First-principles data

We ran DFT (r2SCAN) on an O atom (bonded to 1 Ga and 3 Zn; 3.25 Å from the defect) at interstitial H (charge -1; as a hydroxyl; nearest metals Zn at 2.5 Å, Ga at 2.7 Å, Zn at 2.7 Å, In at 2.8 Å and Zn at 2.8 Å) in InGaZnO4 in the amorphous state (remark: such values missed their lab check; a learned potential made the glass; metals trap two of the electrons, and in HSE06 such forms are almost never as stable as charge +1; includes a lasting rearrangement of the glass) and found that its ¹⁷O NMR quadrupolar coupling parameter C_Q is 3.42 MHz and its ηQ is 0.37. We ran r2SCAN+rVV10 on the band of the antisymmetric deformation of CH3 bonded to C (mixed with the antisymmetric deformation of CH3 bonded to N; scissor of CH2 bonded to C and N; 10 modes per cell) at the reacting site after the step Hf(NEtMe)4 → Hf(NEtMe)3* + NEtMe* on bare β-Si3N4(0001) (1.5 nm² cell) (remark: not checked against measurements; the product may have lower forms) and found that its IR intensity per cell from the dynamic dipole normal to the surface is 25 km/mol. When a surface O atom (bonded to 2 Ru, and to Si of the adsorbate; 0.6 Å above the adsorbate-free surface's top heavy atom) beside intact adsorbed SiCl2 on Ru(0001)-(2×2) with 0.25 ML of O in hcp sites (coverage 0.99 × 10¹⁴ cm⁻²) is calculated with r2SCAN+rVV10 (remark: a bond of the surface opens), the d_min(O–Ru) is 2.14 angstrom, the distance from O to its farthest bonded Ru neighbor is 2.33 angstrom and the oxygen–silicon bond distance to the adsorbate is 1.65 angstrom. When SiH3Cl on the Si-terminated (110) surface of Mo3Si is calculated with r2SCAN+rVV10//rev-vdW-DF2 (remark: the same calculation in rev-vdW-DF2 missed its lab check on binding energies), the harmonic ΔG_ads at 200 °C, 10 Pa is -0.44 eV, the harmonic ΔG_ads at 300 °C, 10 Pa is -0.18 eV and the harmonic ΔG_ads at 400 °C, 10 Pa is 0.07 eV. We ran r2SCAN+rVV10 on a P atom (bonded to 3 H, and to Co of the surface) of intact adsorbed PH3 on adsorbate-free (111) surface of CoSi2 with Si/Co/Si as its top three atomic layers (coverage 0.91 × 10¹⁴ cm⁻²) and found that its bonded P–H distance is 1.42 angstrom, its P–Co bond length to the surface is 2.15 angstrom and its vertical offset Δz from the highest non-H atom of the pre-adsorption surface is 1.8 angstrom. When an extra Co atom in amorphous GeSe2 (charge 0, mean over cells) is calculated with DFT (r2SCAN) (remark: a learned potential made the glass; the guest binds to a flaw of the glass in some cells), the Bader charge of Co in the initial state of the migration is 0.54 e, the total spin magnetic moment at the initial NEB endpoint is 1.7 μB, the distance from Co to its nearest atom at the start of migration is 2.33 angstrom and the strain energy of the amorphous host at the initial state of the hop is 1.43 eV. We ran CCSD(T)//ωB97X-D3(BJ) on the electron-induced heterolytic cleavage OsS2 → OsS⁺ + S⁻ in the gas phase (remark: not checked against measurements; some of this molecule's thresholds have a large triples correction; a ground state's spin is unsure) and found that its thermodynamic threshold (T = 0 K) is 11.19 eV. When N(CH3)2_ads + NH3_ads → HN(CH3)2_ads + NH2_ads over Mo(110) is calculated with harmonic transition-state theory on r2SCAN+rVV10//rev-vdW-DF2 (remark: the same calculation in rev-vdW-DF2 missed its lab check on barriers), the log10 of the forward rate coefficient in s⁻¹ per surface site at 200 °C, for unit coverages of the reactants is 4.5, the log10 of the forward rate coefficient in s⁻¹ per surface site at 300 °C, for unit coverages of the reactants is 5.8, the log10 of the forward rate coefficient in s⁻¹ per surface site at 400 °C, for unit coverages of the reactants is 6.8 and the log10 kb (s⁻¹ per site, unit coverages) at 300 °C is 6.1. When the SrVO3(001)/Pca2_1-Hf0.5Zr0.5O2(001)/SrVO3(001) heterostructure in short circuit with SrO electrode termination at both interfaces (8 cation planes thick, ordered alloy, cubic perovskite SrVO3 strained to fit the film, abrupt single-domain model, polarization counted from cubic fluorite) is calculated with HSE06 band edges on the r2SCAN+rVV10 line-up (remark: this method missed its lab check; the electrode is strained by up to 6.8%; sensitive to spin), the n-type Schottky barrier with polarisation pointing away from the interface is 2.10 eV, the electron Schottky barrier height with polarization pointing toward the interface is 2.45 eV, the Schottky barrier for holes ΦBp (P away from the contact) is 3.67 eV and the Φp (P pointing toward the interface) is 3.32 eV. We ran HSE06 on r2SCAN geometries on an O atom (bonded to 3 In and 1 Zn; 3.48 Å from the defect) at interstitial H (charge +1; as a hydroxyl; nearest metals Zn at 2.4 Å, Zn at 2.5 Å, In at 2.6 Å, Zn at 2.7 Å and Zn at 3.0 Å) in amorphous In-Ga-Zn oxide (In:Ga:Zn = 1:3:2) (remark: such values missed their lab check; a learned potential made the glass; the sign means little, as η is near 1) and found that its ¹⁷O NMR quadrupolar coupling parameter C_Q is -2.41 MHz. We ran HSE06 on r2SCAN+rVV10 geometries on wurtzite GaN alloyed with B at 4.17% of the cation sites ((0001) film, εxx = εyy = -2%, single SQS cell (Ga46B2N48), lowest unconstrained switching pathway found, 48 f.u. switched) (remark: not checked against measurements) and found that its transition-state energy for polarization switching, relative to the initial polar state is 115.9 meV per formula unit. When the gas-phase dissociation AlMe2(OtBu)⁺ → AlMe2⁺ + OtBu is calculated with ωB97M-V//ωB97X-D3(BJ) (remark: not checked against measurements), the fragmentation energy at 0 K is 2.24 eV. When the reaction Si-O + H2 → Si-H + H-O of one molecule with one Si-O bond in amorphous Si2N2O (at one 1.6 Å bond picked as typical, with the attacked Si bonded to 3 O and 1 N, and the leaving O to 2 Si at an angle of 145° to the bond) is calculated with r2SCAN+rVV10 (remark: barely checked against measurements; a learned potential made the glass; other bonds change too; probably about 0.2 eV too low, to judge by coupled cluster on molecules; the attacked bond doesn't fully break), the ΔE‡ (relative to the separated gas molecule and glass) is 2.92 eV and the activation energy relative to the molecule's lowest-energy state next to the bond is 3.00 eV. We ran rev-vdW-DF2 on the elementary step CHOH* → HCO* + H* at the Al/Ir-terminated (110) surface of IrAl (remark: not checked against measurements) and found that its reaction energy E_rxn, non-interacting separate adsorbates is -0.62 eV. We ran LDA on r2SCAN geometries on the single Shockley stacking fault (1SSF) (4,2) on the (0001) plane of hexagonal CSi in P63mc (6H, Zhdanov symbol counted toward the Si-face, out-of-plane strain ε⊥ = +3% (tensile), enthalpy at the corresponding fixed stress) (remark: not checked against measurements) and found that its fault energy per unit area is 2.8 mJ/m². We ran r2SCAN+rVV10 on rescaled rev-vdW-DF2 geometries on the NiAl(110) slab with one C atom substituted at the Ni site 0.2 Å below its Al/Ni-terminated surface (C does not stay on-site when relaxed) (remark: the same calculation in rev-vdW-DF2 missed its lab check on pure metals) and found that its reaction energy for replacing one Ni with C, consuming CH4(g) and forming 2 H2(g) and ferromagnetic Ni(s) is 3.86 eV and its E_segr from a like site at 4.2 Å depth to this site (negative if exothermic) is -1.12 eV. When a Ga atom (bonded to 4 O; 3.26 Å from the defect) at an O vacancy holding one H (charge +1; as H on metal; the missing O was bonded to 3 Ga; nearest metals Ga at 1.8 Å, Ga at 2.0 Å, Ga at 2.3 Å, Zn at 3.2 Å and Ga at 3.3 Å) in amorphous gallium zinc oxide with an atomic Ga:Zn ratio of 2:1 is calculated with HSE06 on r2SCAN geometries (remark: such values missed their lab check; a learned potential made the glass), the ⁷¹Ga NMR quadrupolar coupling parameter C_Q is 13.7 MHz. We ran r2SCAN + T-matrix and Boltzmann transport on a substitutional As impurity at the Ga site in GaN (+2 charge state, 1 × 10²⁰ defects per cm³, excluding scattering by free carriers, isotropic average) (remark: this method missed its lab check on dopants that give free carriers) and found that its lattice thermal conductivity at room temperature with defect scattering from the mass difference only is 238 W m-1 K-1. When perovskite SrTiO3 ((001) film at -3% biaxial strain, space group I4cm, pseudocubic axes a ≤ b) is calculated with DFT (LDA) (remark: the same calculation in PBEsol on the r2SCAN+rVV10 structure missed its lab check), the electronic contribution to the permittivity along a is 6.26, the high-frequency dielectric constant along b is 6.26 and the c-axis electronic dielectric constant is 5.72. When an O atom (bonded to Mo) of intact adsorbed MoO2Cl2 on clean (111) surface of copper (coverage 1.14 × 10¹⁴ cm⁻²) is calculated with PBEsol ΔSCF on r2SCAN+rVV10 geometries (remark: its lab check passed, but had no case like this; partly dissociated, with a bond stretched by over 18%; at best metastable, as a reacted form is lower), the O 1s core-electron binding energy (CEBE) from EF on a scale anchored to one measured line is 529.99 eV. When the gas-phase abstraction Ti(N(CH3)2)4 + CH3 → Ti(CH3NCH2)(N(CH3)2)3 + CH4 is calculated with transition-state theory with Eckart tunneling on PW6B95-D3(BJ)//ωB97X-D3(BJ) (remark: not checked against measurements), the log10 k at 100 °C (high-pressure limit, k in cm³ molecule⁻¹ s⁻¹) is -15.1, the log10 k at 200 °C (high-pressure limit, k in cm³ molecule⁻¹ s⁻¹) is -14.6, the log10 k at 300 °C (high-pressure limit, k in cm³ molecule⁻¹ s⁻¹) is -14.3 and the log10 k at 400 °C (high-pressure limit, k in cm³ molecule⁻¹ s⁻¹) is -14.0. We ran ωB97M-V//ωB97X-D3(BJ) on gaseous Al(iPr)Cl2 (name: dichloro(isopropyl)aluminium) and found that its C 2p contribution to the orbital from which the electron is removed in vertical ionisation is 55 %, its H 1s contribution to the orbital from which the electron is removed in vertical ionisation is 17 %, its Cl 3p contribution to the orbital from which the electron is removed in vertical ionisation is 15 %, its Al 3s contribution to the orbital from which the electron is removed in vertical ionisation is 6 % and its rms radius of the hole orbital for vertical ionization is 1.9 angstrom. We ran r2SCAN ΔSCF on HSE06 geometries on an O atom (bonded to 1 Si at 1.64 Å and 2 Hf at 2.12 to 2.31 Å; 2.6 Å from the defect's centre; 0.2 Å into the amorphous SiO2 from the interface) at interstitial H (charge -1; 0.5 Å into the amorphous SiO2 from the interface) in a stack of amorphous HfO2 on amorphous SiO2 (remark: atoms' shifts narrowly missed their lab check; one small model of the interface; includes a wider rearrangement of the stack) and found that its O 1s core-level shift relative to the same atom in the defect-free structure is 0.55 eV. We ran ωB97X-D3(BJ) on gaseous CH3F⁺ (doublet, cation of: fluoromethane) and found that its maximum Hirshfeld Nα − Nβ on one H atom is 0.18 and its Hirshfeld ρs(F) is 0.27.